Q: What does r2SCAN+U give for FeOF in No. 187 (temperature: 300, grain: 50) (remark: without scattering by spins)?
A: The maximum directional κ_L at 300 K from the r2SCAN+U phonon Boltzmann transport equation is 28.63 W m-1 K-1, the average κ_L at 300 K without isotope scattering (r2SCAN+U, phonon BTE) is 19.36 W m-1 K-1, the κ_L along a at 300 K (BTE, r2SCAN+U) is 14.66 W m-1 K-1, the κ_lat,b (300 K, BTE, r²SCAN+U) is 14.66 W m-1 K-1 and the c-axis lattice thermal conductivity at 300 K from the Boltzmann transport equation with r2SCAN+U is 28.63 W m-1 K-1.

Q: What does r2SCAN+U give for Ag2BiNi2V2O8(AsO4) in No. 142 (temperature: 300) (remark: without scattering by spins)?
A: The maximum directional κ_L at 300 K from the r2SCAN+U phonon Boltzmann transport equation is 1.10 W m-1 K-1, the average κ_L at 300 K without isotope scattering (r2SCAN+U, phonon BTE) is 1.08 W m-1 K-1, the κ_L along a at 300 K (BTE, r2SCAN+U) is 1.10 W m-1 K-1, the κ_lat,b (300 K, BTE, r²SCAN+U) is 1.10 W m-1 K-1 and the c-axis lattice thermal conductivity at 300 K from the Boltzmann transport equation with r2SCAN+U is 1.03 W m-1 K-1.

Task: estimate the r2SCAN+U result for Pt2TiO6 in No. 136 (temperature: 300).
Answer: maximum directional κ_L at 300 K from the r2SCAN+U phonon Boltzmann transport equation 36.20 W m-1 K-1, average κ_L at 300 K without isotope scattering (r2SCAN+U, phonon BTE) 30.19 W m-1 K-1, Γ_4ph/Γ_total of heat-carrying phonons at 300 K (r2SCAN+U, BTE) 3.7 %, mean free path at which the normalized cumulative κ_ph reaches 0.5 at 300 K in r²SCAN+U BTE calculations 85.0 nm, κ_L along a at 300 K (BTE, r2SCAN+U) 26.69 W m-1 K-1 and κ_lat,b (300 K, BTE, r²SCAN+U) 26.69 W m-1 K-1

Task: estimate the r2SCAN+U result for LiWOF4 in No. 85 (temperature: 300) (remark: without scattering by spins).
Answer: maximum directional κ_L at 300 K from the r2SCAN+U phonon Boltzmann transport equation 4.23 W m-1 K-1, average κ_L at 300 K without isotope scattering (r2SCAN+U, phonon BTE) 2.30 W m-1 K-1, κ_L along a at 300 K (BTE, r2SCAN+U) 1.32 W m-1 K-1, κ_lat,b (300 K, BTE, r²SCAN+U) 1.32 W m-1 K-1 and c-axis lattice thermal conductivity at 300 K from the Boltzmann transport equation with r2SCAN+U 4.23 W m-1 K-1

Q: What does r2SCAN+U give for K3MoO4 in No. 14 (temperature: 300) (remark: without scattering by spins)?
A: The maximum directional κ_L at 300 K from the r2SCAN+U phonon Boltzmann transport equation is 0.95 W m-1 K-1, the average κ_L at 300 K without isotope scattering (r2SCAN+U, phonon BTE) is 0.81 W m-1 K-1, the κ_L along a at 300 K (BTE, r2SCAN+U) is 0.95 W m-1 K-1, the κ_lat,b (300 K, BTE, r²SCAN+U) is 0.83 W m-1 K-1 and the c-axis lattice thermal conductivity at 300 K from the Boltzmann transport equation with r2SCAN+U is 0.66 W m-1 K-1.

Task: estimate the r2SCAN+U result for CsTlNi2Cr3O12 in P213 (temperature: 300) (remark: without scattering by spins).
Answer: maximum directional κ_L at 300 K from the r2SCAN+U phonon Boltzmann transport equation 0.65 W m-1 K-1, average κ_L at 300 K without isotope scattering (r2SCAN+U, phonon BTE) 0.65 W m-1 K-1, κ_L along a at 300 K (BTE, r2SCAN+U) 0.65 W m-1 K-1, κ_lat,b (300 K, BTE, r²SCAN+U) 0.65 W m-1 K-1 and c-axis lattice thermal conductivity at 300 K from the Boltzmann transport equation with r2SCAN+U 0.65 W m-1 K-1

Task: estimate the r2SCAN+U result for NiPd(BO3)2 in No. 148 (temperature: 300) (remark: without scattering by spins).
Answer: maximum directional κ_L at 300 K from the r2SCAN+U phonon Boltzmann transport equation 33.64 W m-1 K-1, average κ_L at 300 K without isotope scattering (r2SCAN+U, phonon BTE) 30.63 W m-1 K-1, κ_L along a at 300 K (BTE, r2SCAN+U) 33.64 W m-1 K-1, κ_lat,b (300 K, BTE, r²SCAN+U) 33.64 W m-1 K-1 and c-axis lattice thermal conductivity at 300 K from the Boltzmann transport equation with r2SCAN+U 21.69 W m-1 K-1

Task: estimate the r2SCAN+U result for Hf3V4O16 in No. 2 (temperature: 300).
Answer: maximum directional κ_L at 300 K from the r2SCAN+U phonon Boltzmann transport equation 2.66 W m-1 K-1, average κ_L at 300 K without isotope scattering (r2SCAN+U, phonon BTE) 2.46 W m-1 K-1, Γ_4ph/Γ_total of heat-carrying phonons at 300 K (r2SCAN+U, BTE) 4.2 %, mean free path at which the normalized cumulative κ_ph reaches 0.5 at 300 K in r²SCAN+U BTE calculations 20.7 nm, κ_L along a at 300 K (BTE, r2SCAN+U) 2.51 W m-1 K-1 and κ_lat,b (300 K, BTE, r²SCAN+U) 2.28 W m-1 K-1

Q: What does r2SCAN+U give for RhWO4 in Cmmm (temperature: 300) (remark: without scattering by spins)?
A: The maximum directional κ_L at 300 K from the r2SCAN+U phonon Boltzmann transport equation is 74.57 W m-1 K-1, the average κ_L at 300 K without isotope scattering (r2SCAN+U, phonon BTE) is 42.19 W m-1 K-1, the κ_L along a at 300 K (BTE, r2SCAN+U) is 22.47 W m-1 K-1, the κ_lat,b (300 K, BTE, r²SCAN+U) is 28.28 W m-1 K-1 and the c-axis lattice thermal conductivity at 300 K from the Boltzmann transport equation with r2SCAN+U is 74.57 W m-1 K-1.

Q: What does r2SCAN+U give for GeVO3 in R-3 (temperature: 300) (remark: without scattering by spins)?
A: The maximum directional κ_L at 300 K from the r2SCAN+U phonon Boltzmann transport equation is 23.96 W m-1 K-1, the average κ_L at 300 K without isotope scattering (r2SCAN+U, phonon BTE) is 23.79 W m-1 K-1, the κ_L along a at 300 K (BTE, r2SCAN+U) is 23.96 W m-1 K-1, the κ_lat,b (300 K, BTE, r²SCAN+U) is 23.96 W m-1 K-1 and the c-axis lattice thermal conductivity at 300 K from the Boltzmann transport equation with r2SCAN+U is 22.31 W m-1 K-1.

Task: estimate the r2SCAN+U result for Cu4WO5 in I-4 (temperature: 300).
Answer: maximum directional κ_L at 300 K from the r2SCAN+U phonon Boltzmann transport equation 1.78 W m-1 K-1, average κ_L at 300 K without isotope scattering (r2SCAN+U, phonon BTE) 1.32 W m-1 K-1, Γ_4ph/Γ_total of heat-carrying phonons at 300 K (r2SCAN+U, BTE) 30.6 %, mean free path at which the normalized cumulative κ_ph reaches 0.5 at 300 K in r²SCAN+U BTE calculations 9.5 nm, κ_L along a at 300 K (BTE, r2SCAN+U) 1.09 W m-1 K-1 and κ_lat,b (300 K, BTE, r²SCAN+U) 1.09 W m-1 K-1

Q: What does r2SCAN+U give for Na3Cu2AuO6 in No. 12 (temperature: 300)?
A: The maximum directional κ_L at 300 K from the r2SCAN+U phonon Boltzmann transport equation is 26.58 W m-1 K-1, the average κ_L at 300 K without isotope scattering (r2SCAN+U, phonon BTE) is 11.65 W m-1 K-1, the Γ_4ph/Γ_total of heat-carrying phonons at 300 K (r2SCAN+U, BTE) is 15.1 %, the mean free path at which the normalized cumulative κ_ph reaches 0.5 at 300 K in r²SCAN+U BTE calculations is 20.3 nm, the κ_L along a at 300 K (BTE, r2SCAN+U) is 3.02 W m-1 K-1 and the κ_lat,b (300 K, BTE, r²SCAN+U) is 26.58 W m-1 K-1.

Task: estimate the r2SCAN+U result for PbBiMnO4 in No. 14 (temperature: 300) (remark: without scattering by spins).
Answer: maximum directional κ_L at 300 K from the r2SCAN+U phonon Boltzmann transport equation 1.61 W m-1 K-1, average κ_L at 300 K without isotope scattering (r2SCAN+U, phonon BTE) 1.10 W m-1 K-1, κ_L along a at 300 K (BTE, r2SCAN+U) 0.82 W m-1 K-1, κ_lat,b (300 K, BTE, r²SCAN+U) 0.89 W m-1 K-1 and c-axis lattice thermal conductivity at 300 K from the Boltzmann transport equation with r2SCAN+U 1.60 W m-1 K-1

Task: estimate the r2SCAN+U result for Ni5O7 in No. 12 (temperature: 300) (remark: without scattering by spins).
Answer: maximum directional κ_L at 300 K from the r2SCAN+U phonon Boltzmann transport equation 29.99 W m-1 K-1, average κ_L at 300 K without isotope scattering (r2SCAN+U, phonon BTE) 18.50 W m-1 K-1, κ_L along a at 300 K (BTE, r2SCAN+U) 12.93 W m-1 K-1, κ_lat,b (300 K, BTE, r²SCAN+U) 29.99 W m-1 K-1 and c-axis lattice thermal conductivity at 300 K from the Boltzmann transport equation with r2SCAN+U 10.01 W m-1 K-1

Q: What does r2SCAN+U+rVV10 give for MgNiO2 in No. 166 (temperature: 300) (remark: without scattering by spins)?
A: The maximum directional κ_L at 300 K from the r2SCAN+U phonon Boltzmann transport equation is 28.01 W m-1 K-1, the average κ_L at 300 K without isotope scattering (r2SCAN+U, phonon BTE) is 28.59 W m-1 K-1, the κ_L along a at 300 K (BTE, r2SCAN+U) is 28.01 W m-1 K-1, the κ_lat,b (300 K, BTE, r²SCAN+U) is 28.01 W m-1 K-1 and the c-axis lattice thermal conductivity at 300 K from the Boltzmann transport equation with r2SCAN+U is 24.31 W m-1 K-1.

Q: What does r2SCAN+U give for InMoO3 in No. 161 (temperature: 300) (remark: without scattering by spins)?
A: The maximum directional κ_L at 300 K from the r2SCAN+U phonon Boltzmann transport equation is 19.29 W m-1 K-1, the average κ_L at 300 K without isotope scattering (r2SCAN+U, phonon BTE) is 19.58 W m-1 K-1, the κ_L along a at 300 K (BTE, r2SCAN+U) is 19.29 W m-1 K-1, the κ_lat,b (300 K, BTE, r²SCAN+U) is 19.29 W m-1 K-1 and the c-axis lattice thermal conductivity at 300 K from the Boltzmann transport equation with r2SCAN+U is 19.21 W m-1 K-1.

Q: What does r2SCAN+U give for CuZnVO4 in No. 146 (temperature: 300)?
A: The maximum directional κ_L at 300 K from the r2SCAN+U phonon Boltzmann transport equation is 1.26 W m-1 K-1, the average κ_L at 300 K without isotope scattering (r2SCAN+U, phonon BTE) is 1.02 W m-1 K-1, the Γ_4ph/Γ_total of heat-carrying phonons at 300 K (r2SCAN+U, BTE) is 21.2 %, the mean free path at which the normalized cumulative κ_ph reaches 0.5 at 300 K in r²SCAN+U BTE calculations is 14.0 nm, the κ_L along a at 300 K (BTE, r2SCAN+U) is 0.90 W m-1 K-1 and the κ_lat,b (300 K, BTE, r²SCAN+U) is 0.90 W m-1 K-1.

Task: estimate the r2SCAN+U result for Ni2SiO4 in No. 227 (temperature: 300) (remark: without scattering by spins).
Answer: maximum directional κ_L at 300 K from the r2SCAN+U phonon Boltzmann transport equation 28.15 W m-1 K-1, average κ_L at 300 K without isotope scattering (r2SCAN+U, phonon BTE) 28.90 W m-1 K-1, κ_L along a at 300 K (BTE, r2SCAN+U) 28.15 W m-1 K-1, κ_lat,b (300 K, BTE, r²SCAN+U) 28.15 W m-1 K-1 and c-axis lattice thermal conductivity at 300 K from the Boltzmann transport equation with r2SCAN+U 28.15 W m-1 K-1

Task: estimate the r2SCAN+U result for Cu2O3 in No. 43 (temperature: 300, grain: 50).
Answer: maximum directional κ_L at 300 K from the r2SCAN+U phonon Boltzmann transport equation 38.82 W m-1 K-1, average κ_L at 300 K without isotope scattering (r2SCAN+U, phonon BTE) 30.22 W m-1 K-1, Γ_4ph/Γ_total of heat-carrying phonons at 300 K (r2SCAN+U, BTE) 5.0 %, mean free path at which the normalized cumulative κ_ph reaches 0.5 at 300 K in r²SCAN+U BTE calculations 102.7 nm, κ_L along a at 300 K (BTE, r2SCAN+U) 31.35 W m-1 K-1 and κ_lat,b (300 K, BTE, r²SCAN+U) 38.82 W m-1 K-1

Task: estimate the r2SCAN+U result for FeAl(BO3)2 in No. 148 (temperature: 300, grain: 20) (remark: without scattering by spins).
Answer: maximum directional κ_L at 300 K from the r2SCAN+U phonon Boltzmann transport equation 22.09 W m-1 K-1, average κ_L at 300 K without isotope scattering (r2SCAN+U, phonon BTE) 21.34 W m-1 K-1, κ_L along a at 300 K (BTE, r2SCAN+U) 22.09 W m-1 K-1, κ_lat,b (300 K, BTE, r²SCAN+U) 22.09 W m-1 K-1 and c-axis lattice thermal conductivity at 300 K from the Boltzmann transport equation with r2SCAN+U 19.00 W m-1 K-1

Q: What does r2SCAN+U give for infinite-layer CaCuO2 (temperature: 300) (remark: without scattering by spins)?
A: The maximum directional κ_L at 300 K from the r2SCAN+U phonon Boltzmann transport equation is 11.25 W m-1 K-1, the average κ_L at 300 K without isotope scattering (r2SCAN+U, phonon BTE) is 10.17 W m-1 K-1, the κ_L along a at 300 K (BTE, r2SCAN+U) is 11.25 W m-1 K-1, the κ_lat,b (300 K, BTE, r²SCAN+U) is 11.25 W m-1 K-1 and the c-axis lattice thermal conductivity at 300 K from the Boltzmann transport equation with r2SCAN+U is 7.59 W m-1 K-1.

Task: estimate the r2SCAN+U result for CuPtO2 in No. 53 (temperature: 300) (remark: without scattering by spins).
Answer: maximum directional κ_L at 300 K from the r2SCAN+U phonon Boltzmann transport equation 57.35 W m-1 K-1, average κ_L at 300 K without isotope scattering (r2SCAN+U, phonon BTE) 52.68 W m-1 K-1, κ_L along a at 300 K (BTE, r2SCAN+U) 57.35 W m-1 K-1, κ_lat,b (300 K, BTE, r²SCAN+U) 41.67 W m-1 K-1 and c-axis lattice thermal conductivity at 300 K from the Boltzmann transport equation with r2SCAN+U 55.36 W m-1 K-1

Task: estimate the r2SCAN+U result for KNiO2 in No. 12 (temperature: 300) (remark: without scattering by spins).
Answer: maximum directional κ_L at 300 K from the r2SCAN+U phonon Boltzmann transport equation 12.43 W m-1 K-1, average κ_L at 300 K without isotope scattering (r2SCAN+U, phonon BTE) 5.89 W m-1 K-1, κ_L along a at 300 K (BTE, r2SCAN+U) 3.22 W m-1 K-1, κ_lat,b (300 K, BTE, r²SCAN+U) 1.59 W m-1 K-1 and c-axis lattice thermal conductivity at 300 K from the Boltzmann transport equation with r2SCAN+U 12.42 W m-1 K-1

Q: What does r2SCAN+U give for MgMnO3 in No. 148 (temperature: 300) (remark: without scattering by spins)?
A: The maximum directional κ_L at 300 K from the r2SCAN+U phonon Boltzmann transport equation is 24.32 W m-1 K-1, the average κ_L at 300 K without isotope scattering (r2SCAN+U, phonon BTE) is 22.59 W m-1 K-1, the κ_L along a at 300 K (BTE, r2SCAN+U) is 24.32 W m-1 K-1, the κ_lat,b (300 K, BTE, r²SCAN+U) is 24.32 W m-1 K-1 and the c-axis lattice thermal conductivity at 300 K from the Boltzmann transport equation with r2SCAN+U is 18.21 W m-1 K-1.